A Ca_Nb center in Nb (niobium metal) (Im-3m) was studied in optB86b-vdW on r2SCAN geometries (remark: not checked against measurements), where its solution energy of Ca relative to bulk Ca equals 2.48 eV. Within HSE06 (partly with r2SCAN force constants) + T-matrix, a Fe_i center in beta-gallium(III) oxide (net charge: +3, number of unpaired electrons: 5) (remark: not checked against measurements; the defect's scattering is probably a little low; a charged defect's resonance can depend on the cell's size; leaves out scattering by the defect's spin or reorientation; rough, as a distortion around the defect is nearly unstable) is found to have a f_res,min from the phonon scattering phase shifts, sharp or broad resonance of 2.0 THz. Within optB88-vdW//rev-vdW-DF2, CH3CH2CH3* → CH3CH2CH2* + H* on Al/Cu-terminated η2-CuAl(001) (axes b < c < a) (remark: not checked against measurements) is found to have a reaction energy E_rxn, non-interacting separate adsorbates of -0.14 eV. A surface N atom (bonded to 2 H and Al, and to In of the adsorbate; accepting an H bond from N, donating 2 H bonds to N; 0.1 Å above the adsorbate-free surface's top heavy atom) beside intact adsorbed InMe3 on AlN(10-10) fully covered with Al-NH2 and N-H groups (one NH2 per top Al, one H per top N) (adsorption density 1.08 nm⁻²) was studied in HSE06 ΔSCF on r2SCAN+rVV10 geometries (remark: its lab check passed, but had no case like this), where its N 1s binding energy (referenced to the vacuum level of the adsorbate-free surface, calibrated to one measured line) equals 402.37 eV and its N 1s binding energy shift relative to the substrate peak equals 1.43 eV. Within PBEsol on r2SCAN geometries, interstitial Mg in Ta5N6 (P63/mcm) (remark: not checked against measurements) is found to have a solution energy of Mg relative to bulk Mg of -0.26 eV. Ni(CH2CHCH2)Cp adsorbed on Ni-terminated δ-Ni2Si(100) (axes b < a < c) precovered with 22.9 Ni per nm² (supercell area of 1.05 nm²) was studied in rev-vdW-DF2 (remark: this method missed its lab check on clean surfaces), where its E_f relative to CpNi(allyl)(g) equals -3.97 eV and its ΔE_ads relative to the clean surface (positive = weaker adsorption) equals -0.72 eV. Within DD-r2SCAN, Ga on Si's site next to a vacancy of C in 4H-SiC (P63mc) (in its lowest form at each charge) (remark: not checked against measurements) is found to have a (0/1-) charge transition level above the VBM of 2.72 eV, a d(E_T − E_V)/dp, 0/-1 level of -2 meV/GPa and a pressure coefficient of the (0/-1) transition level relative to the conduction band, as depth below the CBM of 6 meV/GPa. Vacancy-mediated migration of Sb in TaN (tantalum mononitride) (P-6m2) (on the Ta sublattice, in a pair with one Ta vacancy) was studied in RPBE on r2SCAN geometries (remark: not checked against measurements; activation energies built on it missed their lab check), where its in-plane migration barrier, (001) plane equals 3.61 eV, its E_m (3D), upper bound equals 4.04 eV and its highest transition-state energy among the impurity hops, referenced to the ground-state impurity–vacancy complex equals 1.61 eV. Within LAK on r2SCAN geometries, an O atom (bonded to 2 Ga and 1 Zn; 2.60 Å from the defect) at an O vacancy holding two H (charge 0; as two H on metals; the missing O was bonded to 2 Ga and 2 Zn; nearest metals Zn at 1.7 Å, Ga at 2.0 Å, Ga at 2.2 Å, Zn at 2.4 Å and Zn at 3.5 Å) in amorphous Ga-Zn oxide (Ga:Zn = 2:1) (remark: such values missed their lab check; a learned potential made the glass) is found to have a nuclear quadrupole coupling constant C_Q of ¹⁷O of 4.82 MHz. An O atom (bonded to 2 In and 2 Ga; 3.98 Å from the defect) at interstitial H (charge -1; as H on metal; nearest metals Ga at 1.5 Å, Ga at 2.8 Å, Ga at 3.0 Å, Ga at 3.3 Å and In at 3.4 Å) in amorphous In-Ga oxide (In:Ga = 1:2) was studied in DFT-r2SCAN (remark: such values missed their lab check; a learned potential made the glass; usually not the lowest form at this charge; the sign means little, as η is near 1), where its nuclear quadrupole coupling constant C_Q of ¹⁷O equals -3.88 MHz and its quadrupolar asymmetry parameter η_Q equals 0.91. the transition state of the gas-phase protolysis Ta(CH3O)2I3 + CH3OH → Ta(CH3O)3I2 + HI (singlet path) was studied in ωB97X-D3(BJ), where its interatomic distance R(Ta-I) of the cleaving bond equals 3.94 angstrom, its Mayer bond index of the breaking Ta···I bond equals 0.17, its interatomic distance R(H-O) of the cleaving bond equals 1.08 angstrom, its Mayer bond index of the breaking H···O bond equals 0.60, its length of the forming Ta–O bond equals 2.09 angstrom and its Mayer's bond order for the nascent tantalum-oxygen bond equals 0.62. CH3OH* dissociation into CH3O* + H* on the Ru(10-15) surface at an acac coverage of 1.8 nm⁻² (1.69 nm² cell, acac: acetylacetonate) was studied in rev-vdW-DF2 (remark: this method missed its lab check on clean surfaces' barriers; the barrier may be too high, as the path starts above the reactants' lowest state; any barrier to entering the layer is left out), where its E_TS − E(gas-phase reactant) equals -0.25 eV. [Hf(C2H5O2)(OH)5]²⁻ dissolved in water (octahedral, singlet, ligand bound by 1 alcohol O, protonated at alcohol O; ligand, in any protonation state: ethylene glycol) was studied in ωB97M-V/SMD//B3LYP-D4 with no outer waters, where its orbital energy of the HOMO equals -9.162 eV, its energy of the lowest unoccupied molecular orbital (which may be diffuse) equals 0.900 eV, its continuum solvation free energy ΔG_solv equals -859.2 kJ/mol and its electric dipole moment μ (centre-of-mass origin) equals 2.62 D. gaseous TiC8Cl3H17N2 in the saturated vapor over solid Ti2(iPr-amd)2Cl6 (molecular crystal, sp. gr. P21/c, Z(primitive) = 2) was studied in r2SCAN-D4//rev-vdW-DF2 (remark: the same calculation in rev-vdW-DF2 missed its lab check on differences between like compounds; melting and decomposition are ignored; this method overstates metal-organics' vapor pressures, on average over tenfold), where its amount fraction at the temperature at which the equilibrium vapour pressure is 1 Torr equals 1. Within ωB97M-V//ωB97X-D3(BJ), gaseous Ti(GeH3)Cl3 (name: trichloro(germyl)titanium) (remark: not checked against measurements; unsure, as CCSD(T) disagrees) is found to have an adiabatic ionization energy (rearranged cation) of 7.90 eV. Within r2SCAN+rVV10, a free-standing Hf0.5Zr0.5O2 slab (parent phase: tetragonal P42/nmc, orientation: (101), cation layers: 5) (indices in the a, b, c = 3.6, 3.6, 5.2 Å setting, Hf/Zr alternating plane by plane, after adsorption of 4 HF per side per 45 Å² cell) (remark: not checked against measurements; it may have no barrier to the lower form; sensitive to the arrangement of H; only metastable) is found to have a magnitude of the vacuum-level offset between the two faces of 0.22 eV. Within r2SCAN ΔSCF on r2SCAN+rVV10 geometries, a surface O atom (bonded to H and 2 La, and to Ta of the adsorbate; 0.1 Å above the adsorbate-free surface's top heavy atom) beside the adsorbed product of the step O-Ta(NtBu)(NEt2)2* + H2O → O-Ta(NtBu)(NEt2)(OH)* + HNEt2 (earlier: Ta(NtBu)(NEt2)3 binds at O-H and loses NEt2 as HNEt2) on hydroxylated hexagonal La2O3(0001), with 10.0 OH per nm² (coverage 0.83 per nm²) (remark: its lab check passed, but had no case like this; one of several forms of this termination; the surface is metastable, as it has a lower form; the product may have lower forms; a little less sure, as it converged slowly) is found to have an O 1s binding energy (referenced to the vacuum level of the adsorbate-free surface, calibrated to one measured line) of 534.75 eV. the reaction MoF6* + SiH3* → MoF5* + SiH3F* on Mo/Si-terminated tetragonal MoSi2(110) was studied in optB88-vdW//rev-vdW-DF2 (remark: this method puts whole depositions too far uphill), where its reaction energy E_rxn, non-interacting separate adsorbates equals -1.96 eV. polar orthorhombic ZrO2 (space group 29) with cation-site La at 6.25% and compensating O vacancies on 1.56% of the O sublattice ((111)-oriented film at -1% epitaxial strain, biaxial, one Zr30La2O63 special quasirandom structure, uniform switching through the t-phase) was studied in HSE06 on r2SCAN+rVV10 geometries, where its calculated energy band gap (at the transition state) equals 4.99 eV. a regular Al–O bond near the Al2O3/In-terminated InAs(001) interface (2.4 Å into the amorphous Al2O3 from interface 1, the upper cation-terminated (001) face of InAs against Al2O3, total charge 0, reaction: among the atoms of Al-O + H2, a step that breaks O-Al, O-Al, Al-O, Al-O, Al-O, Al-O and H-H and forms In-H, Al-O, Al-O, O-Al and O-H) was studied in DFT-HSE06 (remark: one path at one site in one model; an end point may not be fully relaxed; not checked against measurements), where its energy of the initial state with respect to the neutral site plus free H2 equals 0.52 eV and its ΔE_FS vs. neutral site + H2(g) equals 0.59 eV. Within r2SCAN ΔSCF on HSE06 geometries, a Si atom (bonded to 4 O at 1.53 to 1.69 Å; 1.5 Å from the defect's centre; 4.0 Å into the amorphous SiO2 from the interface) at an O dangling bond (backed by one Si) (charge -1; 5.5 Å into the amorphous SiO2 from the interface) in a stack of Si0.5Ge0.5(001)/SiO2 heterostructure with the Si0.5Ge0.5 epitaxially strained to Si (remark: atoms' shifts narrowly missed their lab check; one small model of the interface; the alloy is an ordered stand-in; the frozen core made Si's shifts 12% too large in test molecules) is found to have a Si 2p BE shift vs. the same atom without the defect of -2.69 eV. A Sb_Al center in rhombohedral perovskite LAO (minimum-energy configuration at every charge state) was studied in DFT-HSE06 (remark: not checked against measurements), where its (2+/0) charge transition level above the VBM equals 4.41 eV. Within rev-vdW-DF2, a single Ag adatom on clean RuAl(110) is found to have a d_min(adatom–Ru) at the lowest-energy adsorption site of 2.70 angstrom, an adatom z coordinate at its ground-state site, with the clean surface's topmost atom at z = 0 of 2.21 angstrom, a Bader charge q in the most favorable site of -0.11 e and an unsigned Hirshfeld spin moment of the adatom in its ground-state adsorption site of 0.00 μB. Within transition-state theory on HSE06-D3(BJ)//r2SCAN+rVV10, the reaction N-H* + SiMe4 → N-SiMe3* + CH4 (first ligand exchange) on β-phase Si3N4(0001) at coverages of 6.0 NH2 nm⁻² and 6.0 NH nm⁻² (cell area 1.50 nm²) (remark: r2SCAN+rVV10 missed its lab check on barriers) is found to have a log10 surface reaction rate constant (s⁻¹, from the adsorbed state, 100 °C) of -17.8, a log10 surface reaction rate constant (s⁻¹, from the adsorbed state, 200 °C) of -11.4, a log10 surface reaction rate constant (s⁻¹, from the adsorbed state, 300 °C) of -7.3 and a log10 surface reaction rate constant (s⁻¹, from the adsorbed state, 400 °C) of -4.4.